Calculated properties

the reaction RhO(Cp)* → Rh(Cp)* + O* on Rh(100) by harmonic transition-state theory on RPBE//rev-vdW-DF2 (remark: a bond is so stretched that an adsorbate may be little more than its pieces; the barrier may be far too high, as the path may not begin at the reactant's lowest pose) => log10 k_fwd (s⁻¹) at 200 °C 4.0, log10 k_fwd (s⁻¹) at 300 °C 5.5, log10 k_fwd (s⁻¹) at 400 °C 6.5
elementary step RuO(chd)(ads) → Ru(chd)(ads) + O(ads) on Ru(0001), chd: 1,3-cyclohexadiene by harmonic transition-state theory on optB88-vdW//rev-vdW-DF2 (remark: the same calculation in rev-vdW-DF2 missed its lab check on barriers; an adsorbate's ring lies on the surface, and has nearly left its metal; the barrier may be far too high, as the path may not begin at the reactant's lowest pose) => log10 k_fwd (s⁻¹) at 200 °C 8.8, log10 k_fwd (s⁻¹) at 300 °C 9.6, log10 k_fwd (s⁻¹) at 400 °C 10.3
HF* → F* + H* elementary step on the (111) facet of TiSi2 in the C54 structure (Si termination, 15.4 F/nm² precoverage), periodic surface cell of 1.36 square nanometres by harmonic transition-state theory on optB88-vdW//rev-vdW-DF2 (remark: the same calculation in rev-vdW-DF2 missed its lab check on clean surfaces' barriers; the surface itself rearranges; the layer rearranges into a lower form than its reference; the layer has a lower arrangement that the search missed; counts from the reactant's rearranged layer; may include a further rebuilding of the surface) => log10 k_fwd (s⁻¹) at 200 °C 7.2, log10 k_fwd (s⁻¹) at 300 °C 8.0, log10 k_fwd (s⁻¹) at 400 °C 8.6
the reaction MoO2F2* → MoO2F* + F* on Mo(110) precovered with 14.3 Al per nm², 1.12 nm² cell by harmonic transition-state theory on rev-vdW-DF2 (remark: this method missed its lab check on clean surfaces' barriers; an adsorbed state may be short-lived; it may split as it lands; may be too fast, as any rise to the separated fragments isn't counted) => log10 k_fwd (s⁻¹) at 200 °C 12.5, log10 k_fwd (s⁻¹) at 300 °C 12.6, log10 k_fwd (s⁻¹) at 400 °C 12.6
reaction SiH2Cl2* → SiH2Cl* + Cl* on Si-terminated PtSi(011) (axes b < a < c) precovered with 3.8 CH3 per nm², periodic surface cell of 1.58 square nanometres by harmonic transition-state theory on rev-vdW-DF2 (remark: this method missed its lab check on clean surfaces' barriers) => log10 k_fwd (s⁻¹) at 200 °C 8.0, log10 k_fwd (s⁻¹) at 300 °C 8.7, log10 k_fwd (s⁻¹) at 400 °C 9.1, log10(k_rev/s⁻¹) at 300 °C, per site at unit coverages -3.0, decadic logarithm of the reactive sticking coefficient at 300 °C in the absence of blocking by the layer -3.6
cleavage of iodine from surface-bound SiI4, with SiI3 and I both staying adsorbed, on Mo5Si3(110) terminated by silicon by harmonic transition-state theory on r2SCAN+rVV10//rev-vdW-DF2 (remark: the same calculation in rev-vdW-DF2 missed its lab check on barriers; the barrier may be too low, as DFT didn't follow the whole path; it probably has a faster way to split) => log10 k_fwd (s⁻¹) at 200 °C 8.6, log10 k_fwd (s⁻¹) at 300 °C 9.3, log10 k_fwd (s⁻¹) at 400 °C 9.8, log10(k_rev/s⁻¹) at 300 °C, per site at unit coverages 4.6, log10 of the probability of reaction per surface impingement from the gas at 300 °C 0.0
reaction CH3C(C)CH3* → CH3C(C)CH2* + H* on Al-terminated D023-ZrAl3(110) by harmonic transition-state theory on rev-vdW-DF2 (remark: this method missed its lab check on barriers) => log10 k_fwd (s⁻¹) at 200 °C 0.6, log10 k_fwd (s⁻¹) at 300 °C 2.7, log10 k_fwd (s⁻¹) at 400 °C 4.2, log10(k_rev/s⁻¹) at 300 °C, per site at unit coverages 3.8
reaction Al(Me-amd)I* → Al(Me-amd)* + I* on Al-terminated Ni2Al3(10-11), Me-amd: N,N'-dimethylacetamidinate by harmonic transition-state theory on optB88-vdW//rev-vdW-DF2 (remark: the same calculation in rev-vdW-DF2 missed its lab check on barriers) => log10 k_fwd (s⁻¹) at 200 °C 7.8, log10 k_fwd (s⁻¹) at 300 °C 8.7, log10 k_fwd (s⁻¹) at 400 °C 9.3, log10(k_rev/s⁻¹) at 300 °C, per site at unit coverages 9.1
Ir(cyclo[C(CHCH3)CHCHCHCH])(chd)* → Ir(chd)* + cyclo[C(CHCH3)CHCHCHCH]* on Ir(211), chd: 1,3-cyclohexadiene by harmonic transition-state theory on RPBE//rev-vdW-DF2 (remark: an adsorbate's ring lies on the surface, and has nearly left its metal; an earlier saddle may be higher; no saddle, and the path may rise further) => log10 k_fwd (s⁻¹) at 200 °C 10.4, log10 k_fwd (s⁻¹) at 300 °C 10.8, log10 k_fwd (s⁻¹) at 400 °C 11.1
reaction Hf(NH3)Cp2Cl* → Hf(NH2)Cp2Cl* + H* on Hf/N-terminated HfN(100) by harmonic transition-state theory on RPBE//rev-vdW-DF2 => log10 k_fwd (s⁻¹) at 200 °C 4.9, log10 k_fwd (s⁻¹) at 300 °C 6.3, log10 k_fwd (s⁻¹) at 400 °C 7.3, log10(k_rev/s⁻¹) at 300 °C, per site at unit coverages -6.4
reaction SiH3CH3* → SiH2CH3* + H* on Si-terminated MnP-type RhSi(011) (axes b < a < c) precovered with 8.8 CH3 per nm², periodic surface cell of 1.58 square nanometres by harmonic transition-state theory on r2SCAN+rVV10//rev-vdW-DF2 (remark: the same calculation in rev-vdW-DF2 missed its lab check on clean surfaces' barriers; the layer rearranges into a lower form than its reference; the layer has a lower arrangement that the search missed; the barrier may be too high, as the path starts above the reactants' lowest state; counts from the reactant's rearranged layer; the top may be too high, as its layer is in a higher form than the reactant's; the search may have missed a lower arrangement of the layer) => log10 k_fwd (s⁻¹) at 200 °C -3.0, log10 k_fwd (s⁻¹) at 300 °C -0.8, log10 k_fwd (s⁻¹) at 400 °C 0.8
SiCl4* → SiCl3* + Cl* over RuSi(110) in the CsCl structure type, Ru/Si-terminated, carrying 6.2 CO/nm², periodic surface cell of 0.97 square nanometres by harmonic transition-state theory on r2SCAN+rVV10//rev-vdW-DF2 (remark: the same calculation in rev-vdW-DF2 missed its lab check on clean surfaces' barriers; may be too fast, as any rise to the separated fragments isn't counted; DFT didn't follow the whole path) => log10 k_fwd (s⁻¹) at 200 °C -1.3, log10 k_fwd (s⁻¹) at 300 °C 1.0, log10 k_fwd (s⁻¹) at 400 °C 2.6, decadic logarithm of the reactive sticking coefficient at 300 °C in the absence of blocking by the layer -9.7
bond scission in SiFCH3* to give CH3* and SiF* on NiSi(010) with a mixed Ni–Si termination (axis convention b < a < c) by harmonic transition-state theory on RPBE//rev-vdW-DF2 => log10 k_fwd (s⁻¹) at 200 °C 4.5, log10 k_fwd (s⁻¹) at 300 °C 5.8, log10 k_fwd (s⁻¹) at 400 °C 6.7, log10(k_rev/s⁻¹) at 300 °C, per site at unit coverages 3.4
CH2CHCH2* dissociation to CH2CCH2* + H* over Si-precovered, Si-terminated NiSi2(111) (2.6 adatoms/nm²), periodic surface cell of 1.15 square nanometres by harmonic transition-state theory on optB88-vdW//rev-vdW-DF2 (remark: the same calculation in rev-vdW-DF2 missed its lab check on clean surfaces' barriers; the surface itself rearranges) => log10 k_fwd (s⁻¹) at 200 °C -1.6, log10 k_fwd (s⁻¹) at 300 °C 1.2, log10 k_fwd (s⁻¹) at 400 °C 3.2, log10(k_rev/s⁻¹) at 300 °C, per site at unit coverages -0.4
surface step H2O* + Cl* → HCl* + OH* on the Al/Cu-terminated (001) surface of η2-CuAl, indexed with b < c < a by harmonic transition-state theory on RPBE//rev-vdW-DF2 (remark: a lower minimum lies just before the saddle) => log10 of the forward rate constant in site⁻¹ s⁻¹ at 200 °C and unit coverages 5.0, log10 of the forward rate constant in site⁻¹ s⁻¹ at 300 °C and unit coverages 6.5, log10 of the forward rate constant in site⁻¹ s⁻¹ at 400 °C and unit coverages 7.6
hydrogen loss from adsorbed CH3C(CH2)CH3 (CH3C(CH2)CH3* → CH3C(CH)CH3* + H*) on the Mo/Si-terminated (110) slab of tetragonal MoSi2 by harmonic transition-state theory on r2SCAN+rVV10//rev-vdW-DF2 (remark: the same calculation in rev-vdW-DF2 missed its lab check on barriers) => log10 k_fwd (s⁻¹) at 200 °C 7.3, log10 k_fwd (s⁻¹) at 300 °C 8.4, log10 k_fwd (s⁻¹) at 400 °C 9.2, log10(k_rev/s⁻¹) at 300 °C, per site at unit coverages 9.0, log10 of the probability of reaction per surface impingement from the gas at 300 °C 0.0
the reaction Co(CO)4* → Co(CO)3* + CO* on Al/Co-terminated CoAl(110) precovered with 17.6 Co per nm², 0.91 nm² cell by harmonic transition-state theory on rev-vdW-DF2 (remark: this method missed its lab check on clean surfaces' barriers; an adsorbed state may be short-lived; it may split as it lands; may be too fast, as any rise to the separated fragments isn't counted) => log10 k_fwd (s⁻¹) at 200 °C 9.5, log10 k_fwd (s⁻¹) at 300 °C 10.1, log10 k_fwd (s⁻¹) at 400 °C 10.6
reaction AlH3(N(CH3)3)* → AlH2(N(CH3)3)* + H* on Al-terminated Al3Ta(110) precovered with 17.2 Al per nm², periodic surface cell of 1.4 square nanometres by harmonic transition-state theory on rev-vdW-DF2 (remark: this method missed its lab check on clean surfaces' barriers; may be too fast, as any rise to the separated fragments isn't counted) => log10 k_fwd (s⁻¹) at 200 °C 10.2, log10 k_fwd (s⁻¹) at 300 °C 10.7, log10 k_fwd (s⁻¹) at 400 °C 11.1, log10 of the probability of reaction per surface impingement from the gas at 300 °C -0.6
reaction Cu(iPr-amd)* → Cu(CH3CH(CH2)NC(CH3)NCH(CH3)CH3)* + H* on Al-terminated θ-CuAl2(001) precovered with 16.4 H per nm², 1.83 nm² cell, iPr-amd: N,N'-diisopropylacetamidinate by harmonic transition-state theory on rev-vdW-DF2 (remark: this method missed its lab check on clean surfaces' barriers; the surface itself rearranges; the layer rearranges into a higher form than its reference, and a lower one may exist; may include a further rebuilding of the surface; may be too fast, as any rise to the separated fragments isn't counted) => log10 k_fwd (s⁻¹) at 200 °C -6.2, log10 k_fwd (s⁻¹) at 300 °C -2.9, log10 k_fwd (s⁻¹) at 400 °C -0.7
*SiHC(CH3)(NCH3)2 → *SiC(CH3)(NCH3)2 + *H over Ni(111) by harmonic transition-state theory on r2SCAN+rVV10//rev-vdW-DF2 (remark: the same calculation in rev-vdW-DF2 missed its lab check on barriers; the saddle is mainly another motion than the bond's breaking; further bonds break past the saddle) => log10 k_fwd (s⁻¹) at 200 °C 11.6, log10 k_fwd (s⁻¹) at 300 °C 11.9, log10 k_fwd (s⁻¹) at 400 °C 12.1, log10(k_rev/s⁻¹) at 300 °C, per site at unit coverages 13.1
the reaction WH2Cp2* + O* → WH2(cyclo[CCHCHCHCH])(Cp)* + OH* on W(110) by harmonic transition-state theory on RPBE//rev-vdW-DF2 (remark: an adsorbate's ring lies on the surface, and has nearly left its metal) => log10 of the forward rate constant in site⁻¹ s⁻¹ at 200 °C and unit coverages -3.0, log10 of the forward rate constant in site⁻¹ s⁻¹ at 300 °C and unit coverages -0.2, log10 of the forward rate constant in site⁻¹ s⁻¹ at 400 °C and unit coverages 1.8, log10(k_rev/s⁻¹) at 300 °C, per site at unit coverages 3.7
reaction ScCp3* + H* → ScCp2* + CpH* on Al/Sc-terminated Al3Sc(111) precovered with 6.9 H per nm², periodic surface cell of 2.03 square nanometres by harmonic transition-state theory on optB88-vdW//rev-vdW-DF2 (remark: the same calculation in rev-vdW-DF2 missed its lab check on clean surfaces' barriers; the surface itself rearranges; the search may have missed a lower arrangement of the layer; a lower path, on which other bonds change too, may exist; only an estimate, as no saddle converged; may be too fast, as any rise to the separated fragments isn't counted) => log10 of the forward rate constant in site⁻¹ s⁻¹ at 200 °C and unit coverages -8.2, log10 of the forward rate constant in site⁻¹ s⁻¹ at 300 °C and unit coverages -4.3, log10 of the forward rate constant in site⁻¹ s⁻¹ at 400 °C and unit coverages -1.6
reaction Co(EtCp)2* → Co(cyclo[C(CHCH3)CHCHCHCH])(EtCp)* + H* on Si-terminated CoSi2(111) precovered with 6.1 Co per nm², periodic surface cell of 1.49 square nanometres by harmonic transition-state theory on RPBE//rev-vdW-DF2 (remark: may be too fast, as any rise to the separated fragments isn't counted) => log10 k_fwd (s⁻¹) at 200 °C 8.3, log10 k_fwd (s⁻¹) at 300 °C 9.1, log10 k_fwd (s⁻¹) at 400 °C 9.7, log10 of the probability of reaction per surface impingement from the gas at 300 °C -9.5
SiHCl3* dissociation to SiCl3* + H* over Si-precovered, Si-terminated TaSi2(10-12) (11.8 adatoms/nm²), periodic surface cell of 1.53 square nanometres by harmonic transition-state theory on r2SCAN+rVV10//rev-vdW-DF2 (remark: the same calculation in rev-vdW-DF2 missed its lab check on clean surfaces' barriers; may be too fast, as any rise to the separated fragments isn't counted) => log10 k_fwd (s⁻¹) at 200 °C 4.6, log10 k_fwd (s⁻¹) at 300 °C 5.8, log10 k_fwd (s⁻¹) at 400 °C 6.7, log10 of the probability of reaction per surface impingement from the gas at 300 °C -6.1